DFT results

Within scalar-relativistic r²SCAN, a two-atom system of uncharged F and Ba in free space (lowest electronic state found, relative to the separated-atom limit) (remark: not checked against measurements) is found to have a V(r = 1.8 Å) of -4.951 eV.